DFT results

Formula, Space group, Method, Result
Al6Sr4O12Te sodalite, -, DFT (r2SCAN), rms displacement along one axis at 298 K (Sr) 0.109 Å; rms displacement along one axis at 298 K (Al) 0.074 Å; rms displacement along one axis at 298 K (O) 0.107 Å; rms displacement along one axis at 298 K (Te) 0.148 Å
TiV2O4, Fd-3m, r²SCAN+U, rms displacement along one axis at 298 K (Ti) 0.062 Å; rms displacement along one axis at 298 K (V) 0.065 Å; rms displacement along one axis at 298 K (O) 0.077 Å
InGeNbO6, P42nm, DFT (r2SCAN), rms displacement along one axis at 298 K (In) 0.064 Å; rms displacement along one axis at 298 K (Ge) 0.058 Å; rms displacement along one axis at 298 K (Nb) 0.057 Å; rms displacement along one axis at 298 K (O) 0.073 Å
beta-Gd2B4O9, -, DFT (r2SCAN), rms displacement along one axis at 298 K (Gd) 0.063 Å; rms displacement along one axis at 298 K (B) 0.064 Å; rms displacement along one axis at 298 K (O) 0.071 Å
monoclinic Fe2BaSe3, #6, r²SCAN+rVV10, rms displacement along one axis at 298 K (Ba) 0.147 Å; rms displacement along one axis at 298 K (Fe) 0.108 Å; rms displacement along one axis at 298 K (Se) 0.131 Å
cubic CeO2, -, DFT (r2SCAN), rms displacement along one axis at 298 K (Ce) 0.059 Å; rms displacement along one axis at 298 K (O) 0.080 Å
BaZn2(PO4)2, P21/c, DFT (r2SCAN), rms displacement along one axis at 298 K (Ba) 0.103 Å; rms displacement along one axis at 298 K (Zn) 0.101 Å; rms displacement along one axis at 298 K (P) 0.088 Å; rms displacement along one axis at 298 K (O) 0.121 Å
orthorhombic GaInZnO4, #63, DFT (r2SCAN), rms displacement along one axis at 298 K (Zn) 0.086 Å; rms displacement along one axis at 298 K (In) 0.066 Å; rms displacement along one axis at 298 K (Ga) 0.070 Å; rms displacement along one axis at 298 K (O) 0.081 Å
Ca3SF3, R-3, DFT (r2SCAN), rms displacement along one axis at 298 K (Ca) 0.090 Å; rms displacement along one axis at 298 K (S) 0.086 Å; rms displacement along one axis at 298 K (F) 0.104 Å
monoclinic PtMnSe4, #12, r²SCAN+rVV10, rms displacement along one axis at 298 K (Mn) 0.099 Å; rms displacement along one axis at 298 K (Pt) 0.086 Å; rms displacement along one axis at 298 K (Se) 0.098 Å
tetragonal GaMg2AgS4, #121, DFT (r2SCAN), rms displacement along one axis at 298 K (Ag) 0.157 Å; rms displacement along one axis at 298 K (Mg) 0.114 Å; rms displacement along one axis at 298 K (Ga) 0.100 Å; rms displacement along one axis at 298 K (S) 0.107 Å
LiAg3Ir2O6, C2/m, DFT (r2SCAN), rms displacement along one axis at 298 K (Li) 0.146 Å; rms displacement along one axis at 298 K (Ag) 0.107 Å; rms displacement along one axis at 298 K (Ir) 0.080 Å; rms displacement along one axis at 298 K (O) 0.100 Å
TaIr7, Fm-3m, DFT (r2SCAN), rms displacement along one axis at 298 K (Ta) 0.049 Å; rms displacement along one axis at 298 K (Ir) 0.049 Å
BiInS2, R-3m, r²SCAN+rVV10, rms displacement along one axis at 298 K (Bi) 0.111 Å; rms displacement along one axis at 298 K (In) 0.145 Å; rms displacement along one axis at 298 K (S) 0.109 Å
MgPd3O6, Cmmm, DFT (r2SCAN), rms displacement along one axis at 298 K (Mg) 0.095 Å; rms displacement along one axis at 298 K (Pd) 0.054 Å; rms displacement along one axis at 298 K (O) 0.070 Å
rhombohedral TiMnBa2O6, #166, r²SCAN+U, rms displacement along one axis at 298 K (Ba) 0.076 Å; rms displacement along one axis at 298 K (Mn) 0.057 Å; rms displacement along one axis at 298 K (Ti) 0.062 Å; rms displacement along one axis at 298 K (O) 0.078 Å
trigonal Eu2H3Cl, #164, DFT (r2SCAN), rms displacement along one axis at 298 K (Eu) 0.098 Å; rms displacement along one axis at 298 K (H) 0.167 Å; rms displacement along one axis at 298 K (Cl) 0.115 Å
cubic Rh3La4, #220, DFT (r2SCAN), rms displacement along one axis at 298 K (La) 0.113 Å; rms displacement along one axis at 298 K (Rh) 0.149 Å
monoclinic TiFe2O5, #15, r²SCAN+U, rms displacement along one axis at 298 K (Fe) 0.068 Å; rms displacement along one axis at 298 K (Ti) 0.072 Å; rms displacement along one axis at 298 K (O) 0.074 Å
rhombohedral InScY2S6, #146, DFT (r2SCAN), rms displacement along one axis at 298 K (Y) 0.098 Å; rms displacement along one axis at 298 K (Sc) 0.094 Å; rms displacement along one axis at 298 K (In) 0.102 Å; rms displacement along one axis at 298 K (S) 0.100 Å
triclinic FrCmCl4, #2, r²SCAN+rVV10, rms displacement along one axis at 298 K (Fr) 0.167 Å; rms displacement along one axis at 298 K (Cm) 0.126 Å; rms displacement along one axis at 298 K (Cl) 0.155 Å
dolomite-type SrSnB2O6, #148, DFT (r2SCAN), rms displacement along one axis at 298 K (Sr) 0.087 Å; rms displacement along one axis at 298 K (Sn) 0.066 Å; rms displacement along one axis at 298 K (B) 0.076 Å; rms displacement along one axis at 298 K (O) 0.091 Å
rhombohedral Ni12BaB6, #166, DFT (r2SCAN), rms displacement along one axis at 298 K (Ba) 0.072 Å; rms displacement along one axis at 298 K (Ni) 0.065 Å; rms displacement along one axis at 298 K (B) 0.077 Å
cubic AlCo4CuSe8, #216, DFT (r2SCAN), rms displacement along one axis at 298 K (Cu) 0.097 Å; rms displacement along one axis at 298 K (Co) 0.068 Å; rms displacement along one axis at 298 K (Al) 0.079 Å; rms displacement along one axis at 298 K (Se) 0.073 Å
monoclinic FeMgF5, #14, r²SCAN+U, rms displacement along one axis at 298 K (Mg) 0.092 Å; rms displacement along one axis at 298 K (Fe) 0.075 Å; rms displacement along one axis at 298 K (F) 0.116 Å
hexagonal Rh6CaAs4, #187, DFT (r2SCAN), rms displacement along one axis at 298 K (Ca) 0.088 Å; rms displacement along one axis at 298 K (Rh) 0.075 Å; rms displacement along one axis at 298 K (As) 0.068 Å
orthorhombic CrCs2O4, #62, DFT (r2SCAN), rms displacement along one axis at 298 K (Cs) 0.148 Å; rms displacement along one axis at 298 K (Cr) 0.121 Å; rms displacement along one axis at 298 K (O) 0.168 Å
π-GdBO3, #15, DFT (r2SCAN), rms displacement along one axis at 298 K (Gd) 0.061 Å; rms displacement along one axis at 298 K (B) 0.063 Å; rms displacement along one axis at 298 K (O) 0.071 Å
triclinic MgFeC2O6, #2, r²SCAN+U, rms displacement along one axis at 298 K (Mg) 0.078 Å; rms displacement along one axis at 298 K (Fe) 0.076 Å; rms displacement along one axis at 298 K (C) 0.073 Å; rms displacement along one axis at 298 K (O) 0.085 Å
rhombohedral TaCu3Se3S, #160, DFT (r2SCAN), rms displacement along one axis at 298 K (Cu) 0.121 Å; rms displacement along one axis at 298 K (Ta) 0.080 Å; rms displacement along one axis at 298 K (Se) 0.101 Å; rms displacement along one axis at 298 K (S) 0.101 Å
MnTeO3, Pnma, r²SCAN+U, rms displacement along one axis at 298 K (Mn) 0.092 Å; rms displacement along one axis at 298 K (Te) 0.076 Å; rms displacement along one axis at 298 K (O) 0.094 Å
cubic SnCu3Ba4O9, #223, DFT (r2SCAN), rms displacement along one axis at 298 K (Ba) 0.076 Å; rms displacement along one axis at 298 K (Cu) 0.070 Å; rms displacement along one axis at 298 K (Sn) 0.056 Å; rms displacement along one axis at 298 K (O) 0.090 Å